Computed values

TiCrAs (10-10) surface (P-62m, No. 189), Ti-terminated, with As beneath by r2SCAN -> sphere-integrated magnetisation of the outermost titanium atoms 1.07 μB, sphere-integrated magnetisation of the outermost chromium atoms 3.12 μB
2H-CrSe2 by r2SCAN+rVV10 -> cell volume per atom 20.2 Å³ per atom
NdAuSn (P63mc), (10-12) surface, ending in half a plane of Au over Sn by r2SCAN -> electron work function 4.05 eV
baddeleyite (ZrO2), pair made of a Cl-on-O substitution and a Sc-on-Zr substitution by HSE06 -> net magnetic moment of the defect with charge +2 0 μB, net magnetic moment of the defect with charge 0 0 μB, net magnetic moment of the defect with charge -1 1 μB
Li8N2Se (I41md), interstitial H, in the growth that favours it most by r2SCAN with HSE06 band edges -> energy of defect formation with the Fermi level at the gap centre 0.25 eV
anatase TiO2 (I41/amd), F on O's site next to Mg on Ti's site by r2SCAN -> binding energy E_b (positive = bound) for (F_O–Mg_Ti)^- from F_O^+ + Mg_Ti^2- 0.48 eV
BN (F-43m), Si on N's site by HSE06 -> (0/−) acceptor level above the valence band 2.83 eV, (0/−) acceptor level below the conduction band 2.97 eV
Mg2Rh5AlB2 (P4/mbm, No. 127), neutral Al vacancy defect, aluminum-rich environment by r2SCAN -> defect formation energy 3.69 eV